- gaseous AuCl(NH3), name: amminechlorogold: binary-encounter-Bethe (BEB) theory on Hartree-Fock orbitals with an ωB97M-V threshold (remark: not checked against measurements; Hartree-Fock's electronic state may differ from DFT's) total electron-impact ionization cross section Q$_{ion}$(10 eV) 0.394 Å², total electron-impact ionization cross section Q$_{ion}$(12 eV) 1.35 Å², total electron-impact ionization cross section Q$_{ion}$(15 eV) 3.14 Å², total electron-impact ionization cross section Q$_{ion}$(20 eV) 5.89 Å², total electron-impact ionization cross section Q$_{ion}$(30 eV) 9.65 Å², total electron-impact ionization cross section Q$_{ion}$(50 eV) 12.6 Å²
- gaseous Mo(NtBu)2(OH)2, name: bis(tert-butylimido)dihydroxomolybdenum: binary-encounter-Bethe (BEB) theory on Hartree-Fock orbitals with an ωB97M-V threshold (remark: not checked against measurements; Hartree-Fock's electronic state may differ from DFT's) total electron-impact ionization cross section Q$_{ion}$(10 eV) 0.221 Å², total electron-impact ionization cross section Q$_{ion}$(12 eV) 0.873 Å², total electron-impact ionization cross section Q$_{ion}$(15 eV) 2.88 Å², total electron-impact ionization cross section Q$_{ion}$(20 eV) 9.41 Å², total electron-impact ionization cross section Q$_{ion}$(30 eV) 19.7 Å², total electron-impact ionization cross section Q$_{ion}$(50 eV) 28.9 Å²
- gaseous Ga(SH)3, name: tris(sulfanyl)gallium: binary-encounter-Bethe (BEB) theory on Hartree-Fock orbitals with an ωB97M-V threshold (remark: not checked against measurements) total electron-impact ionization cross section Q$_{ion}$(10 eV) 0.0175 Å², total electron-impact ionization cross section Q$_{ion}$(12 eV) 0.875 Å², total electron-impact ionization cross section Q$_{ion}$(15 eV) 2.99 Å², total electron-impact ionization cross section Q$_{ion}$(20 eV) 6.60 Å², total electron-impact ionization cross section Q$_{ion}$(30 eV) 10.9 Å², total electron-impact ionization cross section Q$_{ion}$(50 eV) 14.0 Å²
- gaseous SbCl, name: antimony monochloride: binary-encounter-Bethe (BEB) theory on Hartree-Fock orbitals with an ωB97M-V threshold (remark: not checked against measurements) total electron-impact ionization cross section Q$_{ion}$(10 eV) 0.514 Å², total electron-impact ionization cross section Q$_{ion}$(12 eV) 1.13 Å², total electron-impact ionization cross section Q$_{ion}$(15 eV) 2.51 Å², total electron-impact ionization cross section Q$_{ion}$(20 eV) 4.56 Å², total electron-impact ionization cross section Q$_{ion}$(30 eV) 6.89 Å², total electron-impact ionization cross section Q$_{ion}$(50 eV) 8.20 Å²
- gaseous SeS2, name: selenium disulfide: binary-encounter-Bethe (BEB) theory on Hartree-Fock orbitals with an ωB97M-V threshold (remark: not checked against measurements; its ionization threshold is unsure; spin-contaminated) total electron-impact ionization cross section Q$_{ion}$(10 eV) 0.100 Å², total electron-impact ionization cross section Q$_{ion}$(12 eV) 0.981 Å², total electron-impact ionization cross section Q$_{ion}$(15 eV) 2.60 Å², total electron-impact ionization cross section Q$_{ion}$(20 eV) 5.35 Å², total electron-impact ionization cross section Q$_{ion}$(30 eV) 8.59 Å², total electron-impact ionization cross section Q$_{ion}$(50 eV) 10.7 Å²
- gaseous GeF(OH)2, name: fluorodihydroxogermanium: binary-encounter-Bethe (BEB) theory on Hartree-Fock orbitals with an ωB97M-V threshold (remark: not checked against measurements) total electron-impact ionization cross section Q$_{ion}$(10 eV) 0.0200 Å², total electron-impact ionization cross section Q$_{ion}$(12 eV) 0.154 Å², total electron-impact ionization cross section Q$_{ion}$(15 eV) 0.392 Å², total electron-impact ionization cross section Q$_{ion}$(20 eV) 1.47 Å², total electron-impact ionization cross section Q$_{ion}$(30 eV) 3.70 Å², total electron-impact ionization cross section Q$_{ion}$(50 eV) 5.91 Å²
- gaseous PCl2(OtBu), name: (tert-butoxy)dichlorophosphine: binary-encounter-Bethe (BEB) theory on Hartree-Fock orbitals with an ωB97M-V threshold (remark: not checked against measurements) total electron-impact ionization cross section Q$_{ion}$(10 eV) 0.0428 Å², total electron-impact ionization cross section Q$_{ion}$(12 eV) 0.373 Å², total electron-impact ionization cross section Q$_{ion}$(15 eV) 1.87 Å², total electron-impact ionization cross section Q$_{ion}$(20 eV) 6.24 Å², total electron-impact ionization cross section Q$_{ion}$(30 eV) 12.9 Å², total electron-impact ionization cross section Q$_{ion}$(50 eV) 18.8 Å²
- gaseous TeMe(SH), name: methyl(sulfanyl)tellurium: binary-encounter-Bethe (BEB) theory on Hartree-Fock orbitals with an ωB97M-V threshold (remark: not checked against measurements) total electron-impact ionization cross section Q$_{ion}$(10 eV) 0.573 Å², total electron-impact ionization cross section Q$_{ion}$(12 eV) 1.62 Å², total electron-impact ionization cross section Q$_{ion}$(15 eV) 3.47 Å², total electron-impact ionization cross section Q$_{ion}$(20 eV) 6.38 Å², total electron-impact ionization cross section Q$_{ion}$(30 eV) 9.95 Å², total electron-impact ionization cross section Q$_{ion}$(50 eV) 12.2 Å²
- gaseous Cu(acac)(CO), name: (acetylacetonato)(carbonyl)copper: binary-encounter-Bethe (BEB) theory on Hartree-Fock orbitals with an ωB97M-V threshold (remark: not checked against measurements; Hartree-Fock's electronic state may differ from DFT's) total electron-impact ionization cross section Q$_{ion}$(10 eV) 0.322 Å², total electron-impact ionization cross section Q$_{ion}$(12 eV) 0.781 Å², total electron-impact ionization cross section Q$_{ion}$(15 eV) 1.76 Å², total electron-impact ionization cross section Q$_{ion}$(20 eV) 4.68 Å², total electron-impact ionization cross section Q$_{ion}$(30 eV) 10.1 Å², total electron-impact ionization cross section Q$_{ion}$(50 eV) 15.7 Å²
- gaseous CoCl2(NH3), name: amminedichlorocobalt: binary-encounter-Bethe (BEB) theory on Hartree-Fock orbitals with an ωB97M-V threshold (remark: not checked against measurements; Hartree-Fock's electronic state may differ from DFT's) total electron-impact ionization cross section Q$_{ion}$(10 eV) 0.0442 Å², total electron-impact ionization cross section Q$_{ion}$(12 eV) 0.452 Å², total electron-impact ionization cross section Q$_{ion}$(15 eV) 2.15 Å², total electron-impact ionization cross section Q$_{ion}$(20 eV) 4.77 Å², total electron-impact ionization cross section Q$_{ion}$(30 eV) 8.41 Å², total electron-impact ionization cross section Q$_{ion}$(50 eV) 11.5 Å²
- gaseous ZnEt2(AsH3), name: (arsine)diethylzinc: binary-encounter-Bethe (BEB) theory on Hartree-Fock orbitals with an ωB97M-V threshold (remark: not checked against measurements) total electron-impact ionization cross section Q$_{ion}$(10 eV) 0.353 Å², total electron-impact ionization cross section Q$_{ion}$(12 eV) 1.07 Å², total electron-impact ionization cross section Q$_{ion}$(15 eV) 3.08 Å², total electron-impact ionization cross section Q$_{ion}$(20 eV) 7.61 Å², total electron-impact ionization cross section Q$_{ion}$(30 eV) 13.8 Å², total electron-impact ionization cross section Q$_{ion}$(50 eV) 18.6 Å²
- gaseous SiCl2(OEt), name: dichloro(ethoxo)silicon: binary-encounter-Bethe (BEB) theory on Hartree-Fock orbitals with an ωB97M-V threshold (remark: not checked against measurements) total electron-impact ionization cross section Q$_{ion}$(10 eV) 0.195 Å², total electron-impact ionization cross section Q$_{ion}$(12 eV) 0.424 Å², total electron-impact ionization cross section Q$_{ion}$(15 eV) 1.53 Å², total electron-impact ionization cross section Q$_{ion}$(20 eV) 4.82 Å², total electron-impact ionization cross section Q$_{ion}$(30 eV) 9.79 Å², total electron-impact ionization cross section Q$_{ion}$(50 eV) 14.1 Å²
- gaseous IrBr(CO)3, name: bromotricarbonyliridium: binary-encounter-Bethe (BEB) theory on Hartree-Fock orbitals with an ωB97M-V threshold (remark: not checked against measurements; Hartree-Fock's electronic state may differ from DFT's) total electron-impact ionization cross section Q$_{ion}$(10 eV) 0.180 Å², total electron-impact ionization cross section Q$_{ion}$(12 eV) 0.943 Å², total electron-impact ionization cross section Q$_{ion}$(15 eV) 2.84 Å², total electron-impact ionization cross section Q$_{ion}$(20 eV) 5.72 Å², total electron-impact ionization cross section Q$_{ion}$(30 eV) 10.8 Å², total electron-impact ionization cross section Q$_{ion}$(50 eV) 15.2 Å²
- gaseous Ru(PF3)4, name: tetrakis(trifluorophosphine)ruthenium: binary-encounter-Bethe (BEB) theory on Hartree-Fock orbitals with an ωB97M-V threshold (remark: not checked against measurements; Hartree-Fock's electronic state may differ from DFT's) total electron-impact ionization cross section Q$_{ion}$(10 eV) 0.218 Å², total electron-impact ionization cross section Q$_{ion}$(12 eV) 0.635 Å², total electron-impact ionization cross section Q$_{ion}$(15 eV) 1.62 Å², total electron-impact ionization cross section Q$_{ion}$(20 eV) 3.79 Å², total electron-impact ionization cross section Q$_{ion}$(30 eV) 10.6 Å², total electron-impact ionization cross section Q$_{ion}$(50 eV) 18.7 Å²
- gaseous Ge(OH)(hfac), name: (hexafluoroacetylacetonato)(hydroxo)germanium: binary-encounter-Bethe (BEB) theory on Hartree-Fock orbitals with an ωB97M-V threshold (remark: not checked against measurements) total electron-impact ionization cross section Q$_{ion}$(10 eV) 0.00683 Å², total electron-impact ionization cross section Q$_{ion}$(12 eV) 0.384 Å², total electron-impact ionization cross section Q$_{ion}$(15 eV) 1.19 Å², total electron-impact ionization cross section Q$_{ion}$(20 eV) 3.29 Å², total electron-impact ionization cross section Q$_{ion}$(30 eV) 8.90 Å², total electron-impact ionization cross section Q$_{ion}$(50 eV) 15.4 Å²
- gaseous GeMe(OMe)3, name: trimethoxy(methyl)germane: binary-encounter-Bethe (BEB) theory on Hartree-Fock orbitals with an ωB97M-V threshold (remark: not checked against measurements) total electron-impact ionization cross section Q$_{ion}$(10 eV) 0.00130 Å², total electron-impact ionization cross section Q$_{ion}$(12 eV) 0.201 Å², total electron-impact ionization cross section Q$_{ion}$(15 eV) 1.35 Å², total electron-impact ionization cross section Q$_{ion}$(20 eV) 4.77 Å², total electron-impact ionization cross section Q$_{ion}$(30 eV) 10.7 Å², total electron-impact ionization cross section Q$_{ion}$(50 eV) 16.3 Å²
- gaseous Sn(O)Me2, name: dimethyloxotin: binary-encounter-Bethe (BEB) theory on Hartree-Fock orbitals with an ωB97M-V threshold (remark: not checked against measurements) total electron-impact ionization cross section Q$_{ion}$(10 eV) 0.444 Å², total electron-impact ionization cross section Q$_{ion}$(12 eV) 1.10 Å², total electron-impact ionization cross section Q$_{ion}$(15 eV) 2.32 Å², total electron-impact ionization cross section Q$_{ion}$(20 eV) 4.84 Å², total electron-impact ionization cross section Q$_{ion}$(30 eV) 8.44 Å², total electron-impact ionization cross section Q$_{ion}$(50 eV) 11.3 Å²
- gaseous Pd(hfac)2, name: bis(hexafluoroacetylacetonato)palladium: binary-encounter-Bethe (BEB) theory on Hartree-Fock orbitals with an ωB97M-V threshold (remark: not checked against measurements; Hartree-Fock's electronic state may differ from DFT's) total electron-impact ionization cross section Q$_{ion}$(10 eV) 0.0233 Å², total electron-impact ionization cross section Q$_{ion}$(12 eV) 0.332 Å², total electron-impact ionization cross section Q$_{ion}$(15 eV) 1.16 Å², total electron-impact ionization cross section Q$_{ion}$(20 eV) 4.07 Å², total electron-impact ionization cross section Q$_{ion}$(30 eV) 13.5 Å², total electron-impact ionization cross section Q$_{ion}$(50 eV) 25.3 Å²
- gaseous B(OMe), name: methoxoboron: binary-encounter-Bethe (BEB) theory on Hartree-Fock orbitals with an ωB97M-V threshold (remark: not checked against measurements) total electron-impact ionization cross section Q$_{ion}$(10 eV) 0.107 Å², total electron-impact ionization cross section Q$_{ion}$(12 eV) 0.467 Å², total electron-impact ionization cross section Q$_{ion}$(15 eV) 0.987 Å², total electron-impact ionization cross section Q$_{ion}$(20 eV) 2.06 Å², total electron-impact ionization cross section Q$_{ion}$(30 eV) 3.90 Å², total electron-impact ionization cross section Q$_{ion}$(50 eV) 5.50 Å²
- gaseous GaCl2(Me-amd), name: dichloro(N,N'-dimethylacetamidinato)gallium: binary-encounter-Bethe (BEB) theory on Hartree-Fock orbitals with an ωB97M-V threshold (remark: not checked against measurements) total electron-impact ionization cross section Q$_{ion}$(10 eV) 0.218 Å², total electron-impact ionization cross section Q$_{ion}$(12 eV) 0.626 Å², total electron-impact ionization cross section Q$_{ion}$(15 eV) 2.68 Å², total electron-impact ionization cross section Q$_{ion}$(20 eV) 7.24 Å², total electron-impact ionization cross section Q$_{ion}$(30 eV) 14.2 Å², total electron-impact ionization cross section Q$_{ion}$(50 eV) 20.3 Å²
- gaseous AlF(NH2), name: amidofluoroaluminium: binary-encounter-Bethe (BEB) theory on Hartree-Fock orbitals with an ωB97M-V threshold (remark: not checked against measurements) total electron-impact ionization cross section Q$_{ion}$(10 eV) 0.237 Å², total electron-impact ionization cross section Q$_{ion}$(12 eV) 0.601 Å², total electron-impact ionization cross section Q$_{ion}$(15 eV) 1.21 Å², total electron-impact ionization cross section Q$_{ion}$(20 eV) 2.37 Å², total electron-impact ionization cross section Q$_{ion}$(30 eV) 4.22 Å², total electron-impact ionization cross section Q$_{ion}$(50 eV) 5.76 Å²
- gaseous LuOCl, name: chlorooxolutetium: binary-encounter-Bethe (BEB) theory on Hartree-Fock orbitals with an ωB97M-V threshold (remark: not checked against measurements; Hartree-Fock's electronic state may differ from DFT's) total electron-impact ionization cross section Q$_{ion}$(10 eV) 0.0888 Å², total electron-impact ionization cross section Q$_{ion}$(12 eV) 0.534 Å², total electron-impact ionization cross section Q$_{ion}$(15 eV) 2.06 Å², total electron-impact ionization cross section Q$_{ion}$(20 eV) 4.20 Å², total electron-impact ionization cross section Q$_{ion}$(30 eV) 6.75 Å², total electron-impact ionization cross section Q$_{ion}$(50 eV) 8.89 Å²
- gaseous InCl2(NMe2), name: dichloro(dimethylamido)indium: binary-encounter-Bethe (BEB) theory on Hartree-Fock orbitals with an ωB97M-V threshold (remark: not checked against measurements) total electron-impact ionization cross section Q$_{ion}$(10 eV) 0.247 Å², total electron-impact ionization cross section Q$_{ion}$(12 eV) 0.578 Å², total electron-impact ionization cross section Q$_{ion}$(15 eV) 2.21 Å², total electron-impact ionization cross section Q$_{ion}$(20 eV) 6.03 Å², total electron-impact ionization cross section Q$_{ion}$(30 eV) 11.4 Å², total electron-impact ionization cross section Q$_{ion}$(50 eV) 16.0 Å²
- gaseous TeH(NCO), name: hydrido(isocyanato)tellurium: binary-encounter-Bethe (BEB) theory on Hartree-Fock orbitals with an ωB97M-V threshold (remark: not checked against measurements) total electron-impact ionization cross section Q$_{ion}$(10 eV) 0.281 Å², total electron-impact ionization cross section Q$_{ion}$(12 eV) 0.786 Å², total electron-impact ionization cross section Q$_{ion}$(15 eV) 1.82 Å², total electron-impact ionization cross section Q$_{ion}$(20 eV) 3.61 Å², total electron-impact ionization cross section Q$_{ion}$(30 eV) 6.34 Å², total electron-impact ionization cross section Q$_{ion}$(50 eV) 8.52 Å²